Formula  Symmetry  Case  Functional  Surface formation energy [J m⁻²]
cadmium diarsenide  P2$_1$/c, #14  (100) slab, 9.6 Å thick  PBEsol  0.33